Sr2FeIr2 [Immm, no. 71]
functional: r2SCAN
ΔEf: -0.21 eV/atom

SrNi2Zn [R3m, no. 160]
functional: r2SCAN
ΔEf: -0.13 eV/atom